Relaxed structures from a DFT study of In on Si's site at the Frank partial of vacancy type in Si (Fd-3m)

They can include metastable forms and reference structures, such as a clean host or a free molecule. Learned potentials proposed many of the starting structures, and made any amorphous part.

The defect in the dipole's cell (InSi615, charge -1), relaxed in r2SCAN:
616
Lattice="21.269 -20.057 -2.2998 19.0102 20.057 1.6686 0 0 15.3992" pbc="T T T"
Si 31.86 -7.049 -0.552
Si 34.036 -6.041 -0.584
Si 34.047 -3.645 -0.602
Si 29.574 -3.139 -0.598
Si 36.283 -2.785 -0.618
Si 22.997 -13.385 -0.361
Si 23.027 -11.034 -0.367
Si 29.715 -10.594 -0.446
Si 25.256 -10.163 -0.397
Si 25.286 -7.806 -0.398
Si 20.733 -7.3 -0.36
Si 27.479 -6.805 -0.442
Si 20.727 -4.993 -0.358
Si 27.503 -4.435 -0.423
Si 22.925 -4.215 -0.368
Si 18.599 -1.136 -0.372
Si 18.438 -17.277 -0.334
Si 20.712 -16.524 -0.343
Si 20.741 -14.174 -0.339
Si 16.18 -13.326 -0.299
Si 16.197 -10.963 -0.293
Si 18.478 -10.344 -0.329
Si 18.494 -8.025 -0.339
Si 14.019 -6.883 -0.294
Si 14.037 -4.549 -0.331
Si 16.343 -4.17 -0.347
Si 22.738 -1.934 -0.314
Si 11.76 -9.717 -0.194
Si 11.73 -7.329 -0.163
Si 24.843 -1.124 -0.245
Si 24.806 1.147 -0.161
Si 7.36 -6.054 -0.083
Si 27.056 1.484 -0.088
Si 7.394 -3.636 -0.042
Si 9.664 -2.887 -0.048
Si 2.822 -0.38 0.046
Si 7.316 0.439 0.132
Si 9.55 -0.348 0.241
Si 30.702 0.337 1.124
Si 32.953 -0.423 1.195
Si 30.734 -3.882 1.328
Si 32.907 -2.855 1.318
Si 13.179 -1.369 1.273
Si 39.705 -0.378 1.309
Si 37.458 0.395 1.287
Si 30.712 -6.315 1.37
Si 15.457 -1.138 1.429
Si 30.6 2.89 1.388
Si 32.873 3.648 1.369
Si 32.916 6.069 1.41
Si 26.37 -13.256 1.537
Si 26.397 -10.88 1.524
Si 28.575 -9.878 1.485
Si 28.61 -7.49 1.479
Si 24.107 -7.166 1.535
Si 24.104 -4.849 1.548
Si 26.284 -3.933 1.523
Si 15.431 1.127 1.526
Si 28.555 7.349 1.49
Si 28.522 9.737 1.519
Si 21.863 -17.286 1.579
Si 24.121 -16.488 1.571
Si 17.316 -14.129 1.617
Si 24.142 -14.126 1.562
Si 19.592 -13.428 1.591
Si 19.618 -11.091 1.591
Si 21.87 -10.327 1.564
Si 15.11 -10.095 1.64
Si 21.885 -7.999 1.561
Si 15.109 -7.751 1.625
Si 17.398 -7.241 1.59
Si 17.422 -4.943 1.578
Si 19.64 -4.224 1.572
Si 12.967 -3.657 1.592
Si 19.617 -1.917 1.563
Si 26.057 -1.673 1.636
Si 21.761 -1.15 1.624
Si 17.538 1.949 1.6
Si 26.253 4.568 1.644
Si 26.265 6.902 1.615
Si 21.801 10.357 1.649
Si 24.081 10.983 1.616
Si 24.095 13.344 1.626
Si 12.837 -10.647 1.714
Si 21.724 1.152 1.681
Si 17.36 4.228 1.675
Si 23.951 4.183 1.654
Si 12.775 4.423 1.737
Si 19.561 5.005 1.665
Si 19.549 7.312 1.674
Si 14.992 7.809 1.713
Si 21.788 8.038 1.653
Si 15.022 10.169 1.716
Si 17.251 11.044 1.687
Si 17.28 13.397 1.686
Si 19.536 14.188 1.664
Si 19.566 16.538 1.672
Si 21.839 17.293 1.663
Si 8.414 -7 1.825
Si 10.658 -6.371 1.787
Si 10.663 -3.952 1.835
Si 23.873 1.911 1.779
Si 12.802 6.801 1.753
Si 10.566 10.603 1.769
Si 3.978 -3.55 1.912
Si 6.249 -2.802 1.9
Si 3.997 2.802 1.946
Si 10.694 3.146 1.932
Si 6.232 3.662 1.935
Si 6.242 6.056 1.909
Si 8.42 7.058 1.877
Si 6.198 -0.389 2.03
In 27.816 0.151 1.972
Si 3.961 0.408 1.981
Si 10.568 0.68 2.222
Si 29.974 -0.779 3.104
Si 12.606 -0.12 3.14
Si 34.045 -3.645 3.243
Si 36.281 -2.786 3.233
Si 36.313 -0.392 3.197
Si 34.071 0.402 3.154
Si 31.856 -7.047 3.295
Si 34.034 -6.041 3.265
Si 29.633 -3.156 3.267
Si 34.025 2.817 3.277
Si 36.296 3.565 3.266
Si 29.622 3.978 3.347
Si 29.715 -10.594 3.403
Si 27.478 -6.794 3.418
Si 27.517 -4.42 3.429
Si 16.455 -1.901 3.374
Si 14.223 1.583 3.446
Si 29.625 6.396 3.394
Si 31.868 7.022 3.353
Si 18.439 -17.277 3.516
Si 20.712 -16.524 3.507
Si 20.741 -14.174 3.511
Si 22.997 -13.385 3.49
Si 23.028 -11.034 3.484
Si 18.481 -10.34 3.522
Si 25.256 -10.162 3.456
Si 18.498 -8.021 3.513
Si 25.289 -7.805 3.453
Si 20.737 -7.295 3.491
Si 20.736 -4.986 3.494
Si 14.037 -4.549 3.518
Si 16.342 -4.17 3.502
Si 22.936 -4.207 3.484
Si 18.597 -1.136 3.476
Si 18.547 1.164 3.527
Si 25.176 7.778 3.543
Si 25.171 10.12 3.532
Si 27.446 10.669 3.462
Si 16.186 -13.322 3.551
Si 16.2 -10.96 3.557
Si 14.019 -6.883 3.556
Si 22.785 -1.921 3.552
Si 24.91 -1.124 3.573
Si 20.69 1.934 3.587
Si 27.319 3.718 3.603
Si 13.975 3.869 3.636
Si 20.655 4.24 3.585
Si 16.164 4.821 3.61
Si 22.873 4.959 3.578
Si 16.159 7.148 3.629
Si 22.889 7.258 3.574
Si 18.386 7.996 3.603
Si 18.403 10.329 3.606
Si 13.88 10.89 3.646
Si 20.657 11.099 3.579
Si 13.905 13.268 3.638
Si 20.682 13.438 3.584
Si 16.134 14.14 3.614
Si 22.959 14.143 3.559
Si 16.156 16.504 3.607
Si 18.415 17.302 3.599
Si 11.759 -9.716 3.656
Si 11.73 -7.328 3.687
Si 24.905 1.145 3.715
Si 11.666 7.496 3.69
Si 11.701 9.886 3.687
Si 7.36 -6.054 3.766
Si 7.394 -3.635 3.808
Si 9.663 -2.887 3.802
Si 9.548 3.894 3.85
Si 9.56 6.325 3.8
Si 2.822 -0.379 3.895
Si 0.576 0.394 3.872
Si 7.367 2.876 3.863
Si 7.314 0.439 3.98
Si 27.163 1.462 4.027
Si 9.548 -0.348 4.089
Si 30.818 0.355 5.012
Si 13.179 -1.369 5.122
Si 33.026 -0.423 5.097
Si 37.458 0.395 5.136
Si 30.721 -6.332 5.233
Si 30.752 -3.908 5.193
Si 32.922 -2.859 5.171
Si 39.705 -0.378 5.156
Si 30.628 2.903 5.228
Si 32.893 3.655 5.224
Si 28.577 -9.882 5.335
Si 28.613 -7.496 5.328
Si 15.457 -1.138 5.277
Si 32.924 6.074 5.261
Si 28.552 7.355 5.34
Si 21.863 -17.287 5.429
Si 24.121 -16.489 5.421
Si 24.143 -14.127 5.412
Si 19.599 -13.42 5.441
Si 26.371 -13.257 5.387
Si 19.626 -11.081 5.441
Si 26.398 -10.882 5.375
Si 21.879 -10.312 5.413
Si 21.901 -7.979 5.411
Si 17.396 -7.243 5.44
Si 24.127 -7.132 5.384
Si 17.419 -4.945 5.428
Si 24.13 -4.803 5.399
Si 19.637 -4.226 5.421
Si 26.321 -3.853 5.375
Si 12.967 -3.656 5.441
Si 19.613 -1.92 5.408
Si 15.431 1.127 5.375
Si 17.54 1.949 5.447
Si 28.522 9.741 5.371
Si 17.323 -14.122 5.468
Si 15.108 -10.097 5.49
Si 15.107 -7.753 5.475
Si 26.093 -1.559 5.531
Si 21.756 -1.148 5.465
Si 21.7 1.153 5.522
Si 17.359 4.228 5.524
Si 23.951 4.177 5.499
Si 26.247 4.605 5.506
Si 19.559 5.005 5.512
Si 26.257 6.931 5.476
Si 19.548 7.312 5.523
Si 21.787 8.039 5.501
Si 21.8 10.358 5.499
Si 17.25 11.045 5.535
Si 24.081 10.983 5.465
Si 24.094 13.344 5.475
Si 17.279 13.398 5.534
Si 19.535 14.189 5.513
Si 19.565 16.539 5.521
Si 21.838 17.295 5.512
Si 12.835 -10.649 5.563
Si 10.658 -6.37 5.637
Si 23.849 1.901 5.597
Si 12.774 4.423 5.585
Si 12.801 6.801 5.601
Si 14.991 7.81 5.561
Si 15.022 10.17 5.565
Si 10.564 10.605 5.618
Si 8.414 -6.997 5.676
Si 10.663 -3.951 5.685
Si 6.249 -2.802 5.75
Si 8.42 7.058 5.726
Si 3.977 -3.548 5.761
Si 3.962 0.408 5.832
Si 3.997 2.801 5.795
Si 10.693 3.147 5.781
Si 6.232 3.661 5.785
Si 6.242 6.056 5.759
Si 6.198 -0.388 5.88
Si 27.704 0.141 5.925
Si 10.566 0.681 6.07
Si 29.74 -0.675 6.831
Si 12.603 -0.119 6.988
Si 34.129 0.409 7.032
Si 34.04 -6.047 7.118
Si 34.054 -3.651 7.096
Si 29.6 -3.142 7.098
Si 36.289 -2.788 7.088
Si 36.35 -0.394 7.067
Si 34.04 2.822 7.134
Si 36.306 3.571 7.119
Si 31.865 -7.058 7.152
Si 16.453 -1.901 7.223
Si 29.622 3.967 7.191
Si 29.622 6.388 7.238
Si 31.866 7.018 7.201
Si 23 -13.382 7.34
Si 23.03 -11.03 7.334
Si 29.716 -10.597 7.253
Si 25.258 -10.157 7.304
Si 25.291 -7.798 7.302
Si 20.737 -7.296 7.34
Si 27.482 -6.793 7.264
Si 20.731 -4.989 7.343
Si 27.516 -4.416 7.276
Si 22.932 -4.212 7.332
Si 18.595 -1.136 7.322
Si 14.218 1.584 7.293
Si 27.445 10.673 7.312
Si 18.445 -17.276 7.369
Si 20.716 -16.522 7.358
Si 20.744 -14.172 7.361
Si 16.185 -13.323 7.4
Si 16.2 -10.961 7.407
Si 18.481 -10.341 7.371
Si 18.498 -8.022 7.362
Si 14.018 -6.883 7.405
Si 14.036 -4.549 7.368
Si 16.341 -4.17 7.351
Si 22.762 -1.931 7.395
Si 24.873 -1.11 7.449
Si 18.543 1.164 7.376
Si 20.685 1.936 7.436
Si 27.316 3.674 7.42
Si 20.652 4.243 7.434
Si 22.871 4.956 7.422
Si 22.887 7.257 7.422
Si 25.17 7.79 7.4
Si 25.169 10.13 7.387
Si 20.655 11.101 7.428
Si 20.682 13.44 7.433
Si 22.958 14.147 7.407
Si 18.415 17.302 7.449
Si 11.759 -9.717 7.505
Si 11.728 -7.329 7.536
Si 13.973 3.869 7.484
Si 16.162 4.822 7.458
Si 16.158 7.149 7.477
Si 11.666 7.496 7.54
Si 18.384 7.997 7.451
Si 11.702 9.886 7.536
Si 18.402 10.33 7.455
Si 13.881 10.889 7.496
Si 13.906 13.267 7.486
Si 16.134 14.139 7.463
Si 16.157 16.503 7.457
Si 7.359 -6.052 7.617
Si 24.829 1.156 7.561
Si 9.56 6.324 7.65
Si 7.394 -3.634 7.658
Si 9.663 -2.885 7.651
Si 2.822 -0.38 7.744
Si 0.575 0.393 7.722
Si 7.368 2.876 7.713
Si 9.549 3.893 7.7
Si 7.315 0.439 7.83
Si 27.106 1.386 7.769
Si 9.55 -0.348 7.939
Si 30.742 0.358 8.804
Si 32.98 -0.423 8.909
Si 30.738 -3.884 9.032
Si 32.919 -2.862 9.017
Si 13.175 -1.368 8.971
Si 39.719 -0.379 9.016
Si 37.478 0.396 8.999
Si 30.723 -6.316 9.075
Si 15.453 -1.138 9.125
Si 30.621 2.903 9.078
Si 32.89 3.654 9.073
Si 32.921 6.073 9.11
Si 26.372 -13.254 9.237
Si 26.399 -10.877 9.224
Si 28.579 -9.877 9.184
Si 28.616 -7.487 9.178
Si 24.126 -7.134 9.234
Si 24.126 -4.806 9.247
Si 26.316 -3.857 9.223
Si 15.424 1.128 9.222
Si 28.552 7.349 9.187
Si 28.521 9.738 9.218
Si 21.866 -17.285 9.28
Si 24.123 -16.487 9.271
Si 17.32 -14.125 9.317
Si 24.144 -14.124 9.262
Si 19.597 -13.422 9.291
Si 19.624 -11.083 9.291
Si 21.878 -10.314 9.263
Si 15.108 -10.097 9.339
Si 21.899 -7.981 9.26
Si 15.106 -7.753 9.325
Si 17.396 -7.243 9.289
Si 17.418 -4.945 9.277
Si 19.636 -4.226 9.27
Si 12.966 -3.656 9.291
Si 19.608 -1.92 9.256
Si 21.751 -1.149 9.315
Si 17.53 1.95 9.293
Si 26.248 4.572 9.338
Si 26.262 6.907 9.311
Si 21.783 8.04 9.349
Si 21.799 10.359 9.347
Si 24.077 10.996 9.314
Si 24.092 13.353 9.325
Si 12.834 -10.649 9.412
Si 26.072 -1.568 9.388
Si 21.691 1.152 9.372
Si 17.356 4.23 9.372
Si 23.943 4.187 9.351
Si 12.775 4.422 9.436
Si 19.555 5.008 9.361
Si 19.544 7.315 9.371
Si 14.992 7.809 9.412
Si 15.023 10.169 9.415
Si 17.251 11.044 9.386
Si 17.28 13.397 9.384
Si 19.536 14.188 9.364
Si 19.565 16.539 9.371
Si 21.838 17.293 9.362
Si 8.414 -6.999 9.524
Si 10.658 -6.37 9.486
Si 10.662 -3.951 9.534
Si 23.833 1.916 9.467
Si 12.802 6.8 9.452
Si 10.568 10.597 9.472
Si 3.978 -3.549 9.613
Si 6.249 -2.802 9.6
Si 3.997 2.801 9.645
Si 10.694 3.146 9.63
Si 6.232 3.661 9.636
Si 6.243 6.055 9.61
Si 8.421 7.056 9.577
Si 6.198 -0.389 9.729
Si 27.689 0.133 9.727
Si 3.962 0.408 9.681
Si 10.568 0.68 9.921
Si 29.723 -0.666 10.667
Si 12.607 -0.12 10.841
Si 34.047 -3.648 10.947
Si 29.592 -3.135 10.949
Si 36.283 -2.787 10.935
Si 36.323 -0.393 10.904
Si 34.086 0.403 10.86
Si 31.861 -7.05 10.999
Si 34.038 -6.044 10.966
Si 34.031 2.818 10.982
Si 36.302 3.568 10.968
Si 29.619 3.97 11.041
Si 29.717 -10.598 11.101
Si 27.481 -6.791 11.114
Si 27.509 -4.412 11.129
Si 16.447 -1.902 11.07
Si 14.223 1.583 11.147
Si 29.621 6.391 11.089
Si 31.865 7.019 11.051
Si 18.441 -17.277 11.217
Si 20.714 -16.523 11.206
Si 20.743 -14.173 11.211
Si 22.999 -13.382 11.189
Si 16.183 -13.324 11.25
Si 23.029 -11.03 11.183
Si 18.48 -10.342 11.22
Si 25.258 -10.157 11.154
Si 18.496 -8.023 11.211
Si 25.291 -7.797 11.152
Si 20.735 -7.298 11.189
Si 20.729 -4.991 11.192
Si 14.035 -4.55 11.218
Si 16.339 -4.171 11.201
Si 22.929 -4.214 11.182
Si 22.75 -1.934 11.245
Si 18.587 -1.136 11.169
Si 18.528 1.164 11.222
Si 25.168 7.793 11.229
Si 25.168 10.132 11.225
Si 27.446 10.67 11.161
Si 16.198 -10.962 11.256
Si 14.017 -6.883 11.255
Si 24.859 -1.114 11.305
Si 20.666 1.938 11.279
Si 27.312 3.677 11.264
Si 13.974 3.868 11.336
Si 20.646 4.245 11.281
Si 16.163 4.82 11.31
Si 22.864 4.963 11.275
Si 16.159 7.148 11.329
Si 22.884 7.262 11.27
Si 18.385 7.996 11.304
Si 18.402 10.329 11.306
Si 13.883 10.887 11.348
Si 20.656 11.099 11.279
Si 13.91 13.265 11.339
Si 20.682 13.438 11.283
Si 16.137 14.137 11.315
Si 22.958 14.146 11.26
Si 16.161 16.501 11.311
Si 18.418 17.301 11.302
Si 11.759 -9.717 11.355
Si 11.728 -7.329 11.386
Si 24.824 1.152 11.413
Si 11.668 7.492 11.391
Si 11.705 9.881 11.389
Si 7.36 -6.054 11.466
Si 7.394 -3.636 11.507
Si 9.664 -2.887 11.501
Si 9.55 3.891 11.55
Si 9.562 6.322 11.5
Si 2.829 -0.38 11.597
Si 0.586 0.395 11.576
Si 27.103 1.385 11.575
Si 7.368 2.874 11.563
Si 7.314 0.438 11.68
Si 9.55 -0.348 11.789
Si 30.731 0.362 12.653
Si 13.18 -1.369 12.824
Si 32.968 -0.423 12.758
Si 37.465 0.395 12.837
Si 30.72 -6.315 12.924
Si 30.728 -3.882 12.885
Si 32.911 -2.861 12.869
Si 39.71 -0.378 12.857
Si 30.614 2.904 12.928
Si 32.884 3.653 12.921
Si 28.58 -9.882 13.03
Si 28.617 -7.494 13.024
Si 15.459 -1.138 12.979
Si 32.919 6.073 12.96
Si 28.552 7.35 13.039
Si 21.863 -17.286 13.129
Si 24.121 -16.488 13.12
Si 24.143 -14.126 13.111
Si 19.595 -13.423 13.14
Si 26.371 -13.256 13.085
Si 19.623 -11.084 13.14
Si 26.399 -10.88 13.072
Si 21.877 -10.315 13.113
Si 21.897 -7.982 13.11
Si 17.394 -7.244 13.139
Si 24.123 -7.136 13.084
Si 17.416 -4.946 13.126
Si 24.123 -4.808 13.098
Si 19.633 -4.228 13.119
Si 26.311 -3.854 13.076
Si 12.967 -3.657 13.142
Si 19.595 -1.922 13.103
Si 15.433 1.127 13.078
Si 26.253 6.936 13.142
Si 28.523 9.738 13.069
Si 17.318 -14.126 13.167
Si 15.107 -10.098 13.189
Si 15.105 -7.753 13.174
Si 26.061 -1.564 13.238
Si 21.733 -1.149 13.16
Si 21.67 1.152 13.21
Si 17.541 1.948 13.153
Si 17.359 4.227 13.225
Si 23.938 4.185 13.197
Si 26.233 4.617 13.16
Si 19.559 5.005 13.215
Si 19.548 7.312 13.223
Si 21.787 8.039 13.202
Si 21.8 10.358 13.199
Si 17.252 11.043 13.237
Si 24.081 10.982 13.165
Si 24.094 13.344 13.176
Si 17.281 13.396 13.236
Si 19.537 14.187 13.215
Si 19.568 16.538 13.222
Si 21.84 17.294 13.214
Si 12.835 -10.649 13.262
Si 10.658 -6.371 13.336
Si 23.807 1.913 13.307
Si 12.776 4.421 13.287
Si 12.803 6.799 13.303
Si 14.992 7.808 13.263
Si 15.024 10.168 13.267
Si 10.566 10.601 13.319
Si 8.414 -7 13.375
Si 10.663 -3.952 13.384
Si 8.421 7.055 13.425
Si 3.979 -3.551 13.462
Si 6.25 -2.803 13.45
Si 27.675 0.145 13.536
Si 3.965 0.408 13.534
Si 3.998 2.801 13.496
Si 10.694 3.146 13.481
Si 6.233 3.661 13.485
Si 6.243 6.055 13.458
Si 6.2 -0.389 13.581
Si 10.568 0.68 13.771
Si 29.693 -0.674 14.509
Si 36.324 -0.392 14.748
Si 12.606 -0.12 14.69
Si 34.089 0.407 14.703
Si 34.027 2.82 14.829
Si 36.297 3.567 14.816
Si 16.456 -1.9 14.925
Si 29.61 3.967 14.894
Si 29.625 6.387 14.94
Si 31.866 7.02 14.9
Si 14.222 1.583 14.997
Si 27.446 10.669 15.012
Si 18.551 1.164 15.082
Si 20.695 1.934 15.147
Si 27.29 3.744 15.07
Si 20.654 4.24 15.135
Si 22.872 4.959 15.128
Si 22.889 7.258 15.123
Si 25.177 7.775 15.093
Si 25.172 10.118 15.083
Si 20.657 11.099 15.13
Si 20.683 13.438 15.134
Si 22.96 14.143 15.109
Si 18.417 17.302 15.149
Si 13.975 3.868 15.186
Si 16.164 4.82 15.161
Si 16.16 7.147 15.179
Si 11.667 7.495 15.24
Si 18.386 7.995 15.154
Si 11.702 9.885 15.237
Si 18.403 10.328 15.156
Si 13.882 10.889 15.197
Si 13.907 13.267 15.189
Si 16.135 14.139 15.164
Si 16.159 16.503 15.158
Si 0.575 0.394 15.422
Si 7.368 2.875 15.413
Si 9.549 3.893 15.4
Si 9.561 6.324 15.35
